RbThTcN4 (P21/m) was studied in r²SCAN, where its volume equals 20 A^3/atom.
orthorhombic Ba$_{4}$SeCl$_{6}$ (Imm2) was studied in r2SCAN+rVV10, where its volume equals 30 A^3/atom.
orthorhombic CaY$_{5}$Rh$_{6}$ (Immm) was studied in r²SCAN, where its volume equals 20 A^3/atom.
tetragonal VPd$_{2}$Pt (P4/mmm) was studied in r²SCAN, where its volume equals 15 A^3/atom.
Within r2SCAN+rVV10, orthorhombic NaTl$_{2}$F$_{3}$ (Immm) is found to have a volume of 18 A^3/atom.
YCrF6 (Fm-3m) was studied in r2SCAN+U, where its volume equals 17 A^3/atom.
tetragonal Ni$_{4}$Pt (I4/m) was studied in r²SCAN, where its volume equals 12 A^3/atom.
FeTlCs2O4 (I-4, No. 82) was studied in r2SCAN+U, where its volume equals 20 A^3/atom.
Within r²SCAN, orthorhombic Ac$_{2}$MgMnS$_{5}$ (Cmc2$_{1}$) is found to have a volume of 23 A^3/atom.
CsAgBaCl4 (P21/m) was studied in r2SCAN+rVV10, where its volume equals 31 A^3/atom.
monoclinic Zn$_{2}$Al$_{2}$S$_{5}$ (P2$_{1}$) was studied in r²SCAN, where its volume equals 21 A^3/atom.
trigonal Mg$_{3}$Ag$_{2}$Zn$_{2}$Ga$_{4}$ (P$\bar{3}$m1) was studied in r²SCAN, where its volume equals 18 A^3/atom.
Within r²SCAN, orthorhombic Ca$_{2}$Pt$_{3}$Si$_{5}$ (Ibam) is found to have a volume of 17 A^3/atom.
orthorhombic KCu$_{2}$Cl$_{4}$ (Fddd) was studied in r2SCAN+rVV10, where its volume equals 24 A^3/atom.
Rb2LiCoH6 (P-3m1) was studied in r²SCAN, where its volume equals 14 A^3/atom.
Within r2SCAN+rVV10, monoclinic NaSrBiSe$_{3}$ (P2$_{1}$/m) is found to have a volume of 28 A^3/atom.
Within r2SCAN+rVV10, monoclinic Cs$_{3}$Ca$_{2}$NpS$_{6}$ (C2/m) is found to have a volume of 29 A^3/atom.
Within r²SCAN, orthorhombic Ti$_{6}$Fe$_{5}$Ga (Immm) is found to have a volume of 14 A^3/atom.
Within r2SCAN+rVV10, triclinic C$_{17}$H$_{15}$N$_{7}$O (P$\bar{1}$) is found to have a volume of 9 A^3/atom.
Y4Co3 (P-3) was studied in r²SCAN, where its volume equals 22 A^3/atom.
IrPt2Cu (R-3m) was studied in r²SCAN, where its volume equals 14 A^3/atom.
Within r²SCAN, Ag8Zn2In (C2/m) is found to have a volume of 17 A^3/atom.
tetragonal FePd$_{2}$Zn (P4/mmm) was studied in r²SCAN, where its volume equals 14 A^3/atom.
Within r²SCAN, hexagonal Ti$_{4}$GeN$_{2}$S (P$\bar{6}$m2) is found to have a volume of 12 A^3/atom.
Within r2SCAN+rVV10, trigonal NaLaCdCl$_{6}$ (P$\bar{3}$1c) is found to have a volume of 28 A^3/atom.
Ba2PtAu (Fm-3m) was studied in r²SCAN, where its volume equals 30 A^3/atom.
Within r2SCAN+U, Rb3Tl3PuBr8 (R-3m) is found to have a volume of 42 A^3/atom.
orthorhombic Rh$_{3}$Zn$_{2}$Si (Cmmm) was studied in r²SCAN, where its volume equals 13 A^3/atom.
tetragonal CoPd$_{4}$Pt$_{5}$ (P4/mmm) was studied in r²SCAN, where its volume equals 15 A^3/atom.
Within r2SCAN+U+rVV10, rhombohedral CsHgCo$_{2}$Br$_{8}$ (R$\bar{3}$) is found to have a volume of 31 A^3/atom.
triclinic InPuO$_{4}$(OH)$_{2}$ (P$\bar{1}$) was studied in r2SCAN+U, where its volume equals 12 A^3/atom.
Within r2SCAN+U, orthorhombic AgCuVO$_{4}$ (Pnma) is found to have a volume of 12 A^3/atom.